Computed values

| compound | symmetry | case | method | optical birefringence at 532 nm | shortest PM wavelength λ_PM [nm] |
|---|---|---|---|---|---|
| LiBF₃(BF₄) | P3 | wavelength: 532 | crystal optics for second-harmonic generation (r²SCAN's bands, shifted to HSE06's gap) | 0.024 | 184 |